DFT results

rev-vdW-DF2 on r2SCAN+rVV10 geometries gives one Ar atom in porous organosilicate glass (SiCOH) with two methyl groups to three Si (modelled as Si27C18O45H54) (at one cell's lowest site, centred 2.95 Å from the nearest atom of the undisturbed glass, closest contact Ar to H 2.99 Å) (remark: not checked against measurements; the glass is a bond-switching model) a dissolution energy (referenced to the free gas, negative if favorable) of -0.18 eV. B3LYP-D4/C-PCM predicts that the first transition state in the aqueous cleavage of the Si-O bond of SiH2(OSiH3)-OSiH3 (a cluster model of hydrogen silsesquioxane) by H3PO4 (3 further explicit waters, etchant at 1 mol/L, associative path; at this point: Si-O forms) has a silicon–oxygen separation along the bond to the leaving group of 1.677 Å, a magnitude of the imaginary frequency ν‡ of 53 cm⁻¹, a silicon–oxygen separation along the forming bond of 2.208 Å and an attack angle relative to the bond to the leaving group of 84 °. PBEsol + Landauer transport gives B segregated to the Σ3 (111)[1-10] symmetric tilt GB in body-centred cubic Mo (interstitial dopant, areal concentration 1.45×10¹⁸ m⁻²) (remark: the same calculation in r2SCAN missed its lab check on pure metals' clean boundaries) a solute-induced increase in specific grain boundary resistance of -0.004 fΩ m², a specific resistance (resistance × area) of 0.766 fΩ m², a R̄ of 49.0 % and a Landauer conductance per unit area of 0.6395 ×10¹⁵ S/m². r2SCAN with a full core hole gives an O atom (neighbours Ga at 1.87 Å (which has 4 O), Ga at 1.91 Å (4 O), Ga at 1.91 Å (4 O)) in amorphous In-Ga-Zn oxide (In:Ga:Zn = 1:3:6) (defect-free, quenched sample 3, 1 eV broadening, energy scale calibrated to ZnO's measured peak) (remark: not checked against measurements; a learned potential made the glass) an O K-edge XAS peak cross-section (1st of 3 peaks) of 1.39 Mb, an O K-edge XAS peak cross-section (peak 2 of 3) of 1.05 Mb and an O K-edge absorption cross section at the 3rd of 3 peaks of 0.45 Mb. DFT-r2SCAN predicts that SiGe (F-43m) with Bi on 3.12% of the Ge sites (7.3×10²⁰ cm⁻³) (ordered alloy, periodic array of neutral dopants, at the undoped r2SCAN lattice, no spin-orbit coupling) (remark: the same calculation in HSE06 missed its lab check) has a computed energy gap change of the dopant-free host with an equal number of excess electrons in a homogeneous neutralizing background of -0.008 eV, a conductivity effective mass of the undoped host with an equal electron concentration in jellium of 0.369 m_0 and a Drude plasma frequency of the pristine host with the same electron concentration and a uniform compensating background of 1.65 eV. LAK on r2SCAN geometries gives an O atom (bonded to 1 In, 1 Ga and 2 Zn; 3.91 Å from the defect) at interstitial H (charge -1; as a hydroxyl; nearest metals Ga at 2.4 Å, Ga at 2.5 Å, Zn at 2.8 Å, Ga at 2.9 Å and Ga at 3.1 Å) in a-InGaZnO4 (remark: such values missed their lab check; a learned potential made the glass; metals trap two of the electrons, and in HSE06 such forms are almost never as stable as charge +1) a C_Q (e²qQ/h) of ¹⁷O of 3.54 MHz. DD-r2SCAN gives the (F_C + V_C) complex in 4H-SiC (ground-state configuration in each charge state) (remark: not checked against measurements) a minimum eigenvalue of the elastic dipole tensor P(q = -1), electron chemical potential at the VBM (positive for a defect that expands the host) of -3.0 eV, an intermediate principal value of the elastic dipole tensor (positive = expansive) for charge state -1, Fermi level at the VBM of 5.1 eV and a largest eigenvalue of the defect force-dipole tensor at charge -1, with the Fermi level at the valence band edge (positive when the defect expands the lattice) of 15.8 eV. DFT-r2SCAN predicts that interstitially incorporated Ga in amorphous WN (geometry-optimized from the largest cavities, site average) (remark: this method missed its lab check; a learned potential made the glass; some hops end in hardly any well; the glass settled further at some sites; a lower path may be missing; other atoms move most in some hops; single hops understate the barrier to diffusion) has a minimum single-hop barrier of 1.90 eV and a formation energy of the saddle-point configuration of the lowest-barrier hop, with μ_Ga = E(bulk Ga) of 2.64 eV.